DFT results

At the PW6B95-D3(BJ)//ωB97X-D3(BJ) level, the reactant complex of the gas-phase abstraction Pt(CH3)2(cod) + H → Pt(CH2)(CH3)(cod) + H2 (doublet; cod: 1,5-cyclooctadiene) (remark: not checked against measurements) shows a H − H(separated reactants) at 298 K of -87.2 kJ mol⁻¹.
At the PBE0-D3(BJ)//ωB97X-D3(BJ) level, the gas-phase MoCl4 + Zn(C2H5)2 ligand-exchange product complex before dissociation into Mo(C2H5)Cl3 and Zn(C2H5)Cl (triplet state) (remark: not checked against measurements) shows a H − H(separated reactants) at 298 K of -134.5 kJ mol⁻¹.
According to r2SCAN-D4//ωB97X-D3(BJ), the product adduct of the vapor-phase abstraction step WO2Cl2 + H → WO2Cl + HCl (doublet state) (remark: not checked against measurements; strong spin-orbit coupling is left out) has a H − H(separated reactants) at 298 K of -4.2 kJ mol⁻¹.
According to ωB97M-V//ωB97X-D3(BJ), the product complex of the gas-phase reaction Al(CH3)3 + Si(OH)3(Si(OH)3) → Al(Si(OH)3)(CH3)2 + Si(OH)3(CH3) (singlet; second reactant: a molecular model of an oxygen vacancy, which is an Si-Si bond; surface modeled: silica) (remark: not checked against measurements) has a H − H(separated reactants) at 298 K of -144.7 kJ mol⁻¹.
At the r2SCAN-D4//ωB97X-D3(BJ) level, the reactant complex of the gas-phase abstraction Cu(iPr-amd) + CH3 → Cu(CH3CH(CH3)NC(CH3)NC(CH3)CH3) + CH4 (doublet; iPr-amd: N,N'-diisopropylacetamidinate) (remark: not checked against measurements) shows a H − H(separated reactants) at 298 K of -153.9 kJ mol⁻¹.
At the ωB97M-V//ωB97X-D3(BJ) level, the reactant complex of the gas-phase reaction HfI4 + SiH(OSiH3)3 → Hf(Si(OSiH3)3)I3 + HI (singlet; second reactant: a molecular model of a hydride; surface modeled: silica) (remark: not checked against measurements) shows a H − H(separated reactants) at 298 K of -42.5 kJ mol⁻¹.
According to PW6B95-D3(BJ)//ωB97X-D3(BJ), the reactant complex of the gas-phase ligand exchange Pt(MeCp)(CH3)3 + AlH3 → PtH(MeCp)(CH3)2 + AlH2(CH3) (S = 0) (remark: not checked against measurements) has a H − H(separated reactants) at 298 K of -74.7 kJ mol⁻¹.
At the ωB97M-V//ωB97X-D3(BJ) level, the reactant complex of the gas-phase protolysis ZrCl4 + CH3OH → Zr(CH3O)Cl3 + HCl (singlet) (remark: not checked against measurements) shows a H − H(separated reactants) at 298 K of -79.4 kJ mol⁻¹.
At the ωB97M-V//ωB97X-D3(BJ) level, the product complex of the gas-phase ligand exchange Cu(acac)2 + AlH3 → CuH(acac) + AlH2(acac) (doublet; acac: acetylacetonate) (remark: not checked against measurements) shows a H − H(separated reactants) at 298 K of -210.6 kJ mol⁻¹.
According to ωB97M-V//ωB97X-D3(BJ), the product complex of the gas-phase reaction RuCp2 + SiCl(OSiH3)3 → RuCpCl + Si(OSiH3)3(cyclo[CHCHCHCHCH]) (singlet; second reactant: a molecular model of a chloride; surface modeled: silica) (remark: not checked against measurements) has a H − H(separated reactants) at 298 K of 118.9 kJ mol⁻¹.
According to ωB97M-V//ωB97X-D3(BJ), the reactant complex of the gas-phase oxidative addition Ru(CO)3 + CH4 → RuH(CH3)(CO)3 (singlet) (remark: not checked against measurements) has a H − H(separated reactants) at 298 K of -56.6 kJ mol⁻¹.
At the r2SCAN-D4//ωB97X-D3(BJ) level, the initial complex formed between NbBr5 and CH3OH in the gas phase before protolytic cleavage to Nb(CH3O)Br4 and HBr (S = 0) (remark: not checked against measurements) shows a H − H(separated reactants) at 298 K of -71.5 kJ mol⁻¹.